Ni8InSn2 (Immm) / r2SCAN / ρ × λ (worst axis) 14.3 ×10⁻¹⁶ Ω m² / degree of spin polarization of the current 15 %
tetragonal Ag$_2$BPt$_2$ (P4/mbm) / r2SCAN / unscreened plasma energy of the conduction electrons 4.45 eV / unscreened plasma energy (minimum over polarisation directions) 3.59 eV / lowest volume plasmon energy E$_p$ 1.48 eV / transparency bandwidth above the plasmon resonance 0.00 eV / absorptance averaged over the solar spectrum in the opaque limit 53 % / visible light transmittance of a 10 nm film 31 %